DFT results

Formula & Space group & Case & Functional & Calculated bandgap energy [eV] \\
\hline
N$_6$Ti$_3$VW$_2$ & Amm2, No. 38 & at 4 GPa & LDA & 0.00 \\